Relaxed structures from a DFT study of CoCp(CO)2 adsorbed on Si-terminated CoSi2(111) precovered with 2.0 (Cp) per nm²

They can include metastable forms and reference structures, such as a clean host or a free molecule. Learned potentials proposed many of the starting structures, and made any amorphous part.

A slab (C22Co49H20O2Si96), relaxed in rev-vdW-DF2 with the first 72 atoms held:
189
Lattice="13.1029 0 0 -6.5515 11.3475 0 0 0 32.5" pbc="T T F"
Si 4.368 0 6
Si 10.919 0 6
Si 1.092 1.891 6
Si 7.643 1.891 6
Si -2.184 3.783 6
Si 4.368 3.783 6
Si 1.092 5.674 6
Si 7.643 5.674 6
Si -2.184 7.565 6
Si 4.368 7.565 6
Si -5.46 9.456 6
Si 1.092 9.456 6
Co 2.184 0 6.772
Co 8.735 0 6.772
Co -1.092 1.891 6.772
Co 5.46 1.891 6.772
Co 2.184 3.783 6.772
Co 8.735 3.783 6.772
Co -1.092 5.674 6.772
Co 5.459 5.674 6.772
Co -4.368 7.565 6.772
Co 2.184 7.565 6.772
Co -1.092 9.456 6.772
Co 5.459 9.456 6.772
Si 0 0 7.544
Si 6.551 0 7.544
Si 3.276 1.891 7.544
Si 9.827 1.891 7.544
Si 0 3.783 7.544
Si 6.551 3.783 7.544
Si -3.276 5.674 7.544
Si 3.276 5.674 7.544
Si 0 7.565 7.544
Si 6.551 7.565 7.544
Si -3.276 9.456 7.544
Si 3.276 9.456 7.544
Si 2.184 0 9.088
Si 8.735 0 9.088
Si -1.092 1.891 9.088
Si 5.46 1.891 9.088
Si 2.184 3.783 9.088
Si 8.735 3.783 9.088
Si -1.092 5.674 9.088
Si 5.459 5.674 9.088
Si -4.368 7.565 9.088
Si 2.184 7.565 9.088
Si -1.092 9.456 9.088
Si 5.459 9.456 9.088
Co 0 0 9.861
Co 6.551 0 9.861
Co 3.276 1.891 9.861
Co 9.827 1.891 9.861
Co 0 3.783 9.861
Co 6.551 3.783 9.861
Co -3.276 5.674 9.861
Co 3.276 5.674 9.861
Co 0 7.565 9.861
Co 6.551 7.565 9.861
Co -3.276 9.456 9.861
Co 3.276 9.456 9.861
Si 4.368 0 10.633
Si 10.919 0 10.633
Si 1.092 1.891 10.633
Si 7.643 1.891 10.633
Si -2.184 3.783 10.633
Si 4.368 3.783 10.633
Si 1.092 5.674 10.633
Si 7.643 5.674 10.633
Si -2.184 7.565 10.633
Si 4.368 7.565 10.633
Si -5.46 9.456 10.633
Si 1.092 9.456 10.633
Si 3.252 1.89 12.182
Si 9.818 1.894 12.162
Si 0.022 3.806 12.166
Si 6.562 3.795 12.172
Si 9.842 5.643 12.182
Si 3.276 5.677 12.167
Si -0.025 7.57 12.178
Si 6.529 7.572 12.181
Si -3.286 9.46 12.171
Si 3.294 9.495 12.178
Si -6.533 11.325 12.162
Si 0.009 11.343 12.17
Co 7.643 1.896 12.946
Co 4.371 3.786 12.928
Co 7.659 5.701 12.944
Co 4.33 7.579 12.942
Co 1.114 9.438 12.944
Co -2.182 11.346 12.927
Co 10.946 0.038 12.972
Co 1.059 1.889 12.974
Co -2.149 3.746 12.973
Co 1.104 5.708 12.966
Co -2.227 7.559 12.964
Co 7.647 9.431 12.981
Si -1.091 9.457 13.634
Si 8.739 0.008 13.67
Si -1.082 1.888 13.702
Si 5.459 1.892 13.692
Si 2.191 3.787 13.657
Si 8.739 3.789 13.664
Si -1.093 5.68 13.664
Si 5.456 5.68 13.65
Si 5.451 9.458 13.682
Si -4.36 11.345 13.68
Si 2.186 7.574 13.774
Si 8.726 7.564 13.802
Si 4.387 0.011 15.242
Si 4.396 3.752 15.242
Si 4.319 7.546 15.242
Si 10.998 0.113 15.304
Si 0.969 1.856 15.304
Si 7.559 1.899 15.266
Si -2.135 3.702 15.287
Si 1.145 5.721 15.27
Si 7.667 5.699 15.259
Si -2.255 7.59 15.285
Si -5.412 9.413 15.303
Si 1.119 9.438 15.25
Co 8.751 0.017 15.939
Co 2.158 3.748 15.919
Co 8.755 3.788 15.932
Co -1.092 5.68 15.933
Co 5.465 5.659 15.918
Co -1.063 9.457 15.892
Co 5.474 9.482 15.952
Co -4.39 11.342 15.955
Co 5.407 1.879 16.069
Co 2.209 7.564 16.289
Co 8.724 7.567 16.321
Si 3.221 1.878 16.537
Si 3.324 9.549 16.497
Si 0.062 3.897 16.633
Si 9.859 5.607 16.598
Si 6.424 7.55 16.566
Si -0.061 7.578 16.584
Si 9.68 1.908 16.681
Co 11.967 1.958 16.659
Si 6.597 3.823 16.731
Si 3.341 5.537 16.722
Si -3.192 9.569 16.749
Si 0.044 11.298 16.735
Si -6.503 11.291 16.825
C 5.323 1.876 18.159
C -1.32 2.595 18.347
C 2.864 7.355 18.269
C -4.503 8.28 18.297
C 6.15 0.637 18.54
C 6.177 3.102 18.523
C 9.024 6.905 18.48
C 1.441 7.578 18.465
H 3.607 8.113 18.53
H 7.583 8.616 18.512
C 3.152 5.924 18.645
H 4.352 1.889 18.682
H 8.301 6.112 18.697
H 1.068 8.58 18.707
C -3.352 9.169 18.683
H 3.444 10.941 18.785
Co 12.587 0.797 18.982
H 5.577 9.308 18.974
O -1.668 3.438 19.118
H 5.638 3.892 19.073
C 0.909 6.364 19.092
C -2.756 6.954 19.108
H -0.958 11.197 19.074
C 7.329 1.185 19.249
C 1.041 1.493 19.205
C 7.354 2.539 19.227
C 1.888 5.423 19.195
H 4.087 5.703 19.172
C -2.338 8.248 19.212
H -3.564 10.097 19.228
H -2.199 6.062 19.392
H -0.132 6.217 19.369
C 4.277 11.063 19.477
O 2.064 1.905 19.567
H 8.159 3.159 19.631
H 1.754 4.408 19.567
H -1.369 8.573 19.593
C 5.414 10.2 19.573
H 8.101 0.552 19.688
C 10.982 0.77 20.425
C 6.293 10.753 20.538
H 10.303 1.605 20.567
H -5.841 10.352 20.829
C 12.23 0.603 21.066
H -0.438 1.267 21.809

A slab (C22Co49H20O2Si96), relaxed in rev-vdW-DF2 with the first 72 atoms held:
189
Lattice="13.1029 0 0 -6.5515 11.3475 0 0 0 32.5" pbc="T T F"
Si 4.368 0 6
Si 10.919 0 6
Si 1.092 1.891 6
Si 7.643 1.891 6
Si -2.184 3.783 6
Si 4.368 3.783 6
Si 1.092 5.674 6
Si 7.643 5.674 6
Si -2.184 7.565 6
Si 4.368 7.565 6
Si -5.46 9.456 6
Si 1.092 9.456 6
Co 2.184 0 6.772
Co 8.735 0 6.772
Co -1.092 1.891 6.772
Co 5.46 1.891 6.772
Co 2.184 3.783 6.772
Co 8.735 3.783 6.772
Co -1.092 5.674 6.772
Co 5.459 5.674 6.772
Co -4.368 7.565 6.772
Co 2.184 7.565 6.772
Co -1.092 9.456 6.772
Co 5.459 9.456 6.772
Si 0 0 7.544
Si 6.551 0 7.544
Si 3.276 1.891 7.544
Si 9.827 1.891 7.544
Si 0 3.783 7.544
Si 6.551 3.783 7.544
Si -3.276 5.674 7.544
Si 3.276 5.674 7.544
Si 0 7.565 7.544
Si 6.551 7.565 7.544
Si -3.276 9.456 7.544
Si 3.276 9.456 7.544
Si 2.184 0 9.088
Si 8.735 0 9.088
Si -1.092 1.891 9.088
Si 5.46 1.891 9.088
Si 2.184 3.783 9.088
Si 8.735 3.783 9.088
Si -1.092 5.674 9.088
Si 5.459 5.674 9.088
Si -4.368 7.565 9.088
Si 2.184 7.565 9.088
Si -1.092 9.456 9.088
Si 5.459 9.456 9.088
Co 0 0 9.861
Co 6.551 0 9.861
Co 3.276 1.891 9.861
Co 9.827 1.891 9.861
Co 0 3.783 9.861
Co 6.551 3.783 9.861
Co -3.276 5.674 9.861
Co 3.276 5.674 9.861
Co 0 7.565 9.861
Co 6.551 7.565 9.861
Co -3.276 9.456 9.861
Co 3.276 9.456 9.861
Si 4.368 0 10.633
Si 10.919 0 10.633
Si 1.092 1.891 10.633
Si 7.643 1.891 10.633
Si -2.184 3.783 10.633
Si 4.368 3.783 10.633
Si 1.092 5.674 10.633
Si 7.643 5.674 10.633
Si -2.184 7.565 10.633
Si 4.368 7.565 10.633
Si -5.46 9.456 10.633
Si 1.092 9.456 10.633
Si 6.551 0.009 12.168
Si 3.247 1.896 12.186
Si 9.815 1.886 12.166
Si 0.013 3.791 12.165
Si 6.564 3.797 12.174
Si -3.253 5.646 12.186
Si 3.273 5.676 12.167
Si -0.021 7.568 12.173
Si 6.554 7.57 12.18
Si -3.279 9.457 12.174
Si 3.287 9.489 12.182
Si -6.535 11.324 12.166
Co 4.364 0.005 12.929
Co 4.37 3.785 12.931
Co 1.091 5.682 12.945
Co 4.361 7.576 12.911
Co 1.095 9.461 12.933
Co 10.942 0.03 12.985
Co 1.056 1.89 12.979
Co 7.64 1.897 12.95
Co -2.154 3.739 12.971
Co 7.667 5.702 12.954
Co -2.218 7.56 12.987
Co 7.654 9.434 12.982
Si 5.459 5.679 13.648
Si -1.093 9.463 13.64
Si 2.191 0 13.684
Si 8.732 0.007 13.682
Si -1.084 1.886 13.722
Si 5.456 1.896 13.697
Si 2.189 3.789 13.675
Si 8.739 3.787 13.671
Si -1.09 5.673 13.667
Si 2.184 7.575 13.681
Si 5.46 9.455 13.685
Si -4.367 7.569 13.819
Si 4.384 0.018 15.244
Si 4.358 7.548 15.196
Si 11.002 0.109 15.32
Si 0.975 1.877 15.31
Si 7.569 1.893 15.271
Si -2.132 3.711 15.289
Si 4.39 3.766 15.254
Si 1.136 5.75 15.256
Si 7.678 5.704 15.268
Si -2.237 7.595 15.331
Si -5.412 9.428 15.304
Si 1.107 9.438 15.255
Co 2.165 3.767 15.942
Co 8.755 3.79 15.94
Co -1.097 5.681 15.931
Co 5.478 5.657 15.919
Co -1.071 9.47 15.892
Co 2.161 0.011 15.959
Co 8.772 0.012 15.954
Co 2.246 7.595 16.045
Co 5.479 9.489 15.966
Co 5.41 1.881 16.07
Co 8.715 7.577 16.319
Si 3.31 9.492 16.518
Si 3.227 1.893 16.551
Si -3.241 5.612 16.611
Si 6.417 7.551 16.57
Si 9.685 1.912 16.685
Co -1.132 1.974 16.662
Si 6.599 3.821 16.732
Si 0.07 3.924 16.65
Si 3.316 5.603 16.704
Si -0.034 7.574 16.712
Si -3.201 9.574 16.748
Si 0.057 11.303 16.732
Si -6.501 11.31 16.83
C 2.401 7.695 18.127
C 5.3 1.859 18.157
C -4.536 8.317 18.297
C -1.341 2.606 18.35
C 6.133 0.624 18.538
C 6.149 3.089 18.52
C 3.018 6.34 18.509
C 8.975 6.942 18.492
C 0.912 7.614 18.477
H 7.548 8.667 18.476
H 4.332 1.869 18.685
H 8.248 6.149 18.691
H 2.899 8.526 18.661
C -3.388 9.198 18.694
H 3.425 10.995 18.785
Co 12.579 0.816 18.986
H 3.992 6.387 19.02
H 0.53 8.51 18.991
H 5.526 9.323 18.953
O -1.704 3.446 19.117
H 5.603 3.884 19.055
C -2.812 6.982 19.135
H -0.972 11.177 19.066
C 1.019 1.544 19.217
C 7.322 2.533 19.234
C 1.934 5.631 19.221
C 0.773 6.329 19.203
C -2.393 8.275 19.249
H -3.598 10.139 19.216
C 7.303 1.178 19.256
H -2.263 6.09 19.431
C 4.26 11.095 19.476
O 2.029 1.989 19.575
H 8.122 3.156 19.642
H 2.055 4.631 19.641
H -0.169 5.963 19.608
C 5.386 10.215 19.558
H 8.075 0.549 19.701
H -1.438 8.597 19.663
C 10.984 0.789 20.436
C 6.278 10.746 20.524
H 10.316 1.631 20.591
H -5.861 10.329 20.807
C 12.233 0.599 21.068
H -0.423 1.249 21.816

A slab (C22Co49H20O2Si96), relaxed in rev-vdW-DF2 with the first 72 atoms held:
189
Lattice="13.1029 0 0 -6.5515 11.3475 0 0 0 32.5" pbc="T T F"
Si 4.368 0 6
Si 10.919 0 6
Si 1.092 1.891 6
Si 7.643 1.891 6
Si -2.184 3.783 6
Si 4.368 3.783 6
Si 1.092 5.674 6
Si 7.643 5.674 6
Si -2.184 7.565 6
Si 4.368 7.565 6
Si -5.46 9.456 6
Si 1.092 9.456 6
Co 2.184 0 6.772
Co 8.735 0 6.772
Co -1.092 1.891 6.772
Co 5.46 1.891 6.772
Co 2.184 3.783 6.772
Co 8.735 3.783 6.772
Co -1.092 5.674 6.772
Co 5.459 5.674 6.772
Co -4.368 7.565 6.772
Co 2.184 7.565 6.772
Co -1.092 9.456 6.772
Co 5.459 9.456 6.772
Si 0 0 7.544
Si 6.551 0 7.544
Si 3.276 1.891 7.544
Si 9.827 1.891 7.544
Si 0 3.783 7.544
Si 6.551 3.783 7.544
Si -3.276 5.674 7.544
Si 3.276 5.674 7.544
Si 0 7.565 7.544
Si 6.551 7.565 7.544
Si -3.276 9.456 7.544
Si 3.276 9.456 7.544
Si 2.184 0 9.088
Si 8.735 0 9.088
Si -1.092 1.891 9.088
Si 5.46 1.891 9.088
Si 2.184 3.783 9.088
Si 8.735 3.783 9.088
Si -1.092 5.674 9.088
Si 5.459 5.674 9.088
Si -4.368 7.565 9.088
Si 2.184 7.565 9.088
Si -1.092 9.456 9.088
Si 5.459 9.456 9.088
Co 0 0 9.861
Co 6.551 0 9.861
Co 3.276 1.891 9.861
Co 9.827 1.891 9.861
Co 0 3.783 9.861
Co 6.551 3.783 9.861
Co -3.276 5.674 9.861
Co 3.276 5.674 9.861
Co 0 7.565 9.861
Co 6.551 7.565 9.861
Co -3.276 9.456 9.861
Co 3.276 9.456 9.861
Si 4.368 0 10.633
Si 10.919 0 10.633
Si 1.092 1.891 10.633
Si 7.643 1.891 10.633
Si -2.184 3.783 10.633
Si 4.368 3.783 10.633
Si 1.092 5.674 10.633
Si 7.643 5.674 10.633
Si -2.184 7.565 10.633
Si 4.368 7.565 10.633
Si -5.46 9.456 10.633
Si 1.092 9.456 10.633
Si 0.011 0.019 12.173
Si 6.558 0.015 12.171
Si 3.295 1.878 12.178
Si 9.839 1.875 12.181
Si -0.009 3.789 12.178
Si 6.53 3.776 12.169
Si -3.267 5.696 12.17
Si 3.296 5.683 12.175
Si 0.011 7.546 12.18
Si 6.558 7.556 12.174
Si -3.292 9.457 12.166
Si 3.263 9.461 12.18
Co 1.11 1.921 12.95
Co 7.649 1.9 12.926
Co 10.899 3.795 12.928
Co 7.648 5.65 12.931
Co 1.062 9.466 12.936
Co -2.16 11.322 12.942
Co 4.345 3.777 12.977
Co 1.122 5.646 12.97
Co -2.171 7.592 12.977
Co 4.385 7.589 12.958
Co 7.616 9.46 12.966
Co 4.393 11.322 12.973
Si 2.192 0.003 13.647
Si 8.727 7.559 13.632
Si 8.74 0.005 13.68
Si -1.088 1.904 13.662
Si 5.465 1.888 13.691
Si 8.731 3.778 13.714
Si -1.085 5.672 13.66
Si 5.462 5.67 13.673
Si 2.185 7.574 13.661
Si 2.198 3.783 13.802
Si -1.094 9.46 13.77
Si 5.463 9.458 13.793
Si 7.662 1.94 15.223
Si 10.866 3.81 15.226
Si 7.646 5.59 15.233
Si 1.043 9.468 15.224
Si -2.171 11.292 15.238
Si 1.112 1.943 15.254
Si 4.326 3.792 15.304
Si 1.164 5.633 15.292
Si -2.156 7.63 15.295
Si 4.371 7.607 15.261
Si 7.58 9.475 15.284
Si 4.425 11.317 15.294
Co 2.169 0.008 15.906
Co -1.095 1.935 15.933
Co -1.064 5.685 15.932
Co 5.442 5.673 15.945
Co 8.732 7.532 15.881
Co 2.172 7.604 15.935
Co 8.761 -0.001 15.965
Co 5.472 1.89 15.975
Co 8.72 3.773 16.179
Co 2.203 3.77 16.328
Co 5.466 9.444 16.333
Co -1.091 9.484 16.288
Si 6.627 0.086 16.548
Si 6.607 7.469 16.506
Si 3.331 1.774 16.567
Si 9.878 1.85 16.611
Si -0.063 3.793 16.602
Si 0.043 7.525 16.613
Si 3.205 9.454 16.642
Si 0.058 0.121 16.737
Si -3.199 5.746 16.654
Si -3.405 9.459 16.685
Si 6.445 3.79 16.841
Si 3.318 5.801 16.765
C 8.654 4.299 17.953
C 2.897 3.993 18.311
O 9.474 5.249 18.347
C 6.147 9.656 18.307
C -1.644 9.922 18.26
C -0.739 8.794 18.449
H 3.705 3.284 18.515
C 1.496 3.67 18.492
C 4.726 9.413 18.494
H -1.356 10.942 18.525
H 6.896 8.904 18.568
C -3.028 9.461 18.621
H 7.949 1.098 18.737
H 1.167 2.646 18.69
C 3.087 5.431 18.7
H 4.37 8.41 18.749
H 0.304 8.977 18.733
C 6.413 11.091 18.669
Co 7.227 3.823 19.097
C 0.876 4.835 19.13
C -1.543 7.722 19.052
C -2.846 8.107 19.149
H -3.69 10.158 19.147
C 4.175 10.623 19.121
C 11.69 0.232 19.213
H 3.995 5.713 19.243
C 1.785 5.846 19.236
H -5.763 11.332 19.204
H 5.356 1.667 19.256
C 6.749 5.455 19.335
H -1.158 6.74 19.317
H -0.173 4.876 19.418
H 3.13 10.743 19.406
C 7.584 1.792 19.493
H -3.663 7.475 19.498
H 11.541 1.253 19.567
H 1.58 6.847 19.617
O 6.454 6.532 19.656
C 6.213 2.084 19.777
C 8.394 2.588 20.367
H 9.481 2.613 20.383
C 6.178 3.049 20.817
C 7.531 3.361 21.184
H 5.283 3.501 21.241
H 7.837 4.091 21.929

A slab (C22Co49H20O2Si96), relaxed in rev-vdW-DF2 with the first 72 atoms held:
189
Lattice="13.1029 0 0 -6.5515 11.3475 0 0 0 32.5" pbc="T T F"
Si 4.368 0 6
Si 10.919 0 6
Si 1.092 1.891 6
Si 7.643 1.891 6
Si -2.184 3.783 6
Si 4.368 3.783 6
Si 1.092 5.674 6
Si 7.643 5.674 6
Si -2.184 7.565 6
Si 4.368 7.565 6
Si -5.46 9.456 6
Si 1.092 9.456 6
Co 2.184 0 6.772
Co 8.735 0 6.772
Co -1.092 1.891 6.772
Co 5.46 1.891 6.772
Co 2.184 3.783 6.772
Co 8.735 3.783 6.772
Co -1.092 5.674 6.772
Co 5.459 5.674 6.772
Co -4.368 7.565 6.772
Co 2.184 7.565 6.772
Co -1.092 9.456 6.772
Co 5.459 9.456 6.772
Si 0 0 7.544
Si 6.551 0 7.544
Si 3.276 1.891 7.544
Si 9.827 1.891 7.544
Si 0 3.783 7.544
Si 6.551 3.783 7.544
Si -3.276 5.674 7.544
Si 3.276 5.674 7.544
Si 0 7.565 7.544
Si 6.551 7.565 7.544
Si -3.276 9.456 7.544
Si 3.276 9.456 7.544
Si 2.184 0 9.088
Si 8.735 0 9.088
Si -1.092 1.891 9.088
Si 5.46 1.891 9.088
Si 2.184 3.783 9.088
Si 8.735 3.783 9.088
Si -1.092 5.674 9.088
Si 5.459 5.674 9.088
Si -4.368 7.565 9.088
Si 2.184 7.565 9.088
Si -1.092 9.456 9.088
Si 5.459 9.456 9.088
Co 0 0 9.861
Co 6.551 0 9.861
Co 3.276 1.891 9.861
Co 9.827 1.891 9.861
Co 0 3.783 9.861
Co 6.551 3.783 9.861
Co -3.276 5.674 9.861
Co 3.276 5.674 9.861
Co 0 7.565 9.861
Co 6.551 7.565 9.861
Co -3.276 9.456 9.861
Co 3.276 9.456 9.861
Si 4.368 0 10.633
Si 10.919 0 10.633
Si 1.092 1.891 10.633
Si 7.643 1.891 10.633
Si -2.184 3.783 10.633
Si 4.368 3.783 10.633
Si 1.092 5.674 10.633
Si 7.643 5.674 10.633
Si -2.184 7.565 10.633
Si 4.368 7.565 10.633
Si -5.46 9.456 10.633
Si 1.092 9.456 10.633
Si -0.003 0.005 12.166
Si 3.291 1.892 12.181
Si 9.833 1.876 12.171
Si -0.013 3.79 12.183
Si 6.56 3.779 12.179
Si 3.293 5.705 12.184
Si 9.824 5.672 12.171
Si -0.014 7.569 12.166
Si 6.557 7.565 12.181
Si -3.301 9.458 12.187
Si 3.263 9.458 12.184
Si 0.002 11.344 12.17
Co 1.1 1.898 12.919
Co 7.65 1.886 12.949
Co 4.371 3.797 12.927
Co 1.099 5.68 12.925
Co 7.643 5.673 12.939
Co -2.176 11.345 12.943
Co 10.908 3.779 12.961
Co -2.192 7.57 12.951
Co 4.389 7.599 12.971
Co 1.075 9.448 12.956
Co 7.603 9.465 12.987
Co 4.384 11.32 12.982
Si 2.186 0.009 13.669
Si -1.085 1.89 13.65
Si 5.466 1.895 13.692
Si 2.19 3.793 13.686
Si 8.735 3.78 13.717
Si -1.093 5.679 13.661
Si 5.466 5.683 13.715
Si 2.181 7.572 13.685
Si 8.73 7.564 13.685
Si -1.105 9.459 13.72
Si 2.181 11.34 13.656
Si 5.452 9.459 13.82
Si 1.119 1.923 15.22
Si 4.354 3.793 15.221
Si 7.667 5.649 15.241
Si 1.102 5.666 15.233
Si 4.407 0.014 15.261
Si 7.664 1.919 15.274
Si 10.849 3.799 15.306
Si -2.173 7.592 15.277
Si 4.386 7.575 15.28
Si 0.998 9.456 15.276
Si 7.572 9.487 15.304
Si 4.414 11.32 15.311
Co 2.205 0.019 15.944
Co 8.746 0.005 15.911
Co -1.076 1.905 15.906
Co -1.086 5.693 15.927
Co 5.466 1.906 15.985
Co 2.196 3.795 16.003
Co 5.463 5.677 16.028
Co 2.191 7.545 15.967
Co 8.707 7.572 15.967
Co 8.671 3.8 16.1
Co -1.154 9.477 16.117
Co 5.437 9.46 16.349
Si 3.289 1.905 16.647
Si -0.014 3.798 16.58
Si -3.348 9.459 16.575
Si 3.146 9.457 16.56
Si 0.062 0.125 16.725
Si 9.861 1.86 16.712
Si 6.487 3.784 16.652
Si -3.243 5.734 16.744
Si 3.281 5.674 16.694
Si 0.033 7.524 16.737
Si 6.572 7.509 16.66
Si 6.602 0.061 16.756
C 8.634 3.785 18.188
C -1.15 9.495 18.21
C 5.321 10.17 18.321
C 9.487 2.551 18.53
C 9.478 5.021 18.548
C 5.826 8.819 18.506
C -0.327 8.246 18.554
H 4.296 10.448 18.584
C -0.281 10.711 18.572
H 7.674 3.775 18.735
H -2.123 9.51 18.731
C 6.432 11.123 18.664
H 5.146 8.007 18.779
H 1.028 5.373 18.957
H 5.765 0.159 19.141
H 8.956 1.765 19.092
H 1.536 2.737 19.089
H 8.944 5.801 19.113
H -0.871 7.466 19.112
C 7.159 8.954 19.11
H -0.364 0.702 19.195
C 10.689 3.111 19.194
C -2.42 4.464 19.205
C 0.896 8.773 19.203
C 0.92 10.127 19.212
C -5.598 10.269 19.191
H 7.788 8.111 19.394
H -4.636 10.653 19.534
H 11.501 2.496 19.587
H -1.614 5.083 19.603
H 1.705 8.132 19.563
H 1.74 10.733 19.604
C 1.476 3.416 19.938
C 1.215 4.803 19.865
O 5.384 2.785 20.073
C 4.467 3.457 20.305
Co 3.119 4.465 20.693
C 4.111 5.864 20.845
O 4.779 6.807 20.956
C 1.316 5.323 21.202
C 1.699 3.068 21.327
H 1.195 6.367 21.483
H 1.937 2.073 21.695
C 1.571 4.239 22.109
H 1.686 4.317 23.186

A slab (C22Co49H20O2Si96), relaxed in rev-vdW-DF2 with the first 72 atoms held:
189
Lattice="13.1029 0 0 -6.5515 11.3475 0 0 0 32.5" pbc="T T F"
Si 4.368 0 6
Si 10.919 0 6
Si 1.092 1.891 6
Si 7.643 1.891 6
Si -2.184 3.782 6
Si 4.368 3.782 6
Si 1.092 5.674 6
Si 7.643 5.674 6
Si -2.184 7.565 6
Si 4.368 7.565 6
Si -5.46 9.456 6
Si 1.092 9.456 6
Co 2.184 0 6.772
Co 8.735 0 6.772
Co -1.092 1.891 6.772
Co 5.46 1.891 6.772
Co 2.184 3.782 6.772
Co 8.735 3.782 6.772
Co -1.092 5.674 6.772
Co 5.46 5.674 6.772
Co -4.368 7.565 6.772
Co 2.184 7.565 6.772
Co -1.092 9.456 6.772
Co 5.46 9.456 6.772
Si 0 0 7.544
Si 6.552 0 7.544
Si 3.276 1.891 7.544
Si 9.827 1.891 7.544
Si 0 3.782 7.544
Si 6.552 3.782 7.544
Si -3.276 5.674 7.544
Si 3.276 5.674 7.544
Si 0 7.565 7.544
Si 6.552 7.565 7.544
Si -3.276 9.456 7.544
Si 3.276 9.456 7.544
Si 2.184 0 9.088
Si 8.735 0 9.088
Si -1.092 1.891 9.088
Si 5.46 1.891 9.088
Si 2.184 3.782 9.088
Si 8.735 3.782 9.088
Si -1.092 5.674 9.088
Si 5.46 5.674 9.088
Si -4.368 7.565 9.088
Si 2.184 7.565 9.088
Si -1.092 9.456 9.088
Si 5.46 9.456 9.088
Co 0 0 9.86
Co 6.552 0 9.86
Co 3.276 1.891 9.86
Co 9.827 1.891 9.86
Co 0 3.782 9.86
Co 6.552 3.782 9.86
Co -3.276 5.674 9.86
Co 3.276 5.674 9.86
Co 0 7.565 9.86
Co 6.552 7.565 9.86
Co -3.276 9.456 9.86
Co 3.276 9.456 9.86
Si 4.368 0 10.633
Si 10.919 0 10.633
Si 1.092 1.891 10.633
Si 7.643 1.891 10.633
Si -2.184 3.782 10.633
Si 4.368 3.782 10.633
Si 1.092 5.674 10.633
Si 7.643 5.674 10.633
Si -2.184 7.565 10.633
Si 4.368 7.565 10.633
Si -5.46 9.456 10.633
Si 1.092 9.456 10.633
Si 3.279 1.892 12.171
Si 9.804 1.907 12.178
Si 0.025 3.806 12.177
Si 6.564 3.802 12.171
Si -3.271 5.682 12.173
Si 3.285 5.66 12.171
Si -0.017 7.565 12.184
Si 6.536 7.571 12.172
Si -3.266 9.483 12.183
Si 3.275 9.459 12.173
Si 0.018 11.341 12.184
Si 6.562 11.322 12.178
Co 10.913 0.016 12.903
Co 1.089 1.88 12.904
Co -2.164 3.792 12.904
Co 4.393 0.033 12.953
Co 7.616 1.904 12.981
Co 4.383 3.756 12.968
Co 1.114 5.703 12.979
Co 7.664 5.703 12.971
Co -2.217 7.577 12.955
Co 4.339 7.569 12.968
Co -5.442 9.429 12.982
Co 1.106 9.431 12.951
Si 5.462 5.675 13.625
Si 2.191 0.001 13.689
Si 8.733 0.005 13.685
Si -1.089 1.897 13.675
Si 2.186 3.772 13.666
Si 8.752 3.795 13.668
Si -1.088 5.684 13.687
Si -1.089 9.463 13.701
Si 5.451 9.465 13.662
Si 5.47 1.897 13.806
Si -4.37 7.573 13.809
Si 2.184 7.562 13.8
Si 10.914 0.047 15.184
Si 1.065 1.869 15.186
Si -2.14 3.773 15.187
Si 4.398 0.042 15.251
Si 7.605 1.924 15.314
Si 4.409 3.726 15.292
Si 1.142 5.7 15.312
Si 7.679 5.736 15.295
Si -2.232 7.575 15.256
Si 4.3 7.565 15.29
Si 1.112 9.419 15.25
Si 7.645 9.408 15.316
Co 2.178 3.752 15.931
Co 8.774 3.795 15.931
Co 5.462 5.674 15.856
Co 5.44 9.485 15.924
Co 8.706 0.021 15.974
Co -1.089 1.896 16.004
Co -1.057 5.699 15.976
Co -1.09 9.46 15.999
Co -4.362 11.316 15.98
Co 5.44 1.89 16.321
Co -4.355 7.55 16.334
Co 2.195 7.596 16.317
Si 13.099 0.003 16.629
Si 3.139 1.871 16.615
Si 9.835 1.901 16.645
Si 0.009 3.782 16.639
Si -3.177 5.572 16.607
Si 3.328 9.597 16.599
Si 6.613 3.899 16.709
Si 3.349 5.573 16.702
Si -0.057 7.591 16.654
Si 6.421 7.559 16.699
Si -3.225 9.504 16.659
Si 0.017 11.29 16.66
C 5.325 2.577 18.287
C 8.173 7.066 18.299
C 2.866 7.37 18.282
C 5.85 1.227 18.47
C 1.437 7.59 18.474
C -4.023 8.184 18.499
H 4.3 2.831 18.578
C 6.421 3.546 18.642
C 3.158 5.936 18.63
H 8.451 6.039 18.553
C 6.785 7.537 18.637
H 3.602 8.132 18.563
H 5.173 0.417 18.758
H -2.978 8.011 18.776
H 1.071 8.585 18.752
C 7.177 1.384 19.087
C 0.91 6.361 19.086
C -4.821 9.265 19.092
C 7.502 2.703 19.174
H 6.149 4.452 19.196
C 1.891 5.421 19.162
H 4.079 5.705 19.179
H 6.113 6.85 19.166
C 6.974 8.892 19.17
H -4.42 10.244 19.348
H 7.824 0.552 19.363
H -0.136 6.213 19.356
H 0.247 0.451 19.494
H 8.456 3.095 19.528
H 1.768 4.393 19.497
H 6.148 9.524 19.5
H 0.067 3.098 19.756
C 0.314 0.998 20.432
C 0.23 2.394 20.569
O -2.375 11.081 21.049
C 3.339 0.533 21.138
Co 2.099 1.716 21.31
C 3.247 3.004 21.319
O 4.04 3.851 21.342
C 0.537 0.44 21.748
C 0.405 2.713 21.968
H -5.886 10.73 21.968
H 0.413 3.716 22.39
C 0.544 1.5 22.701
H 0.677 1.403 23.774
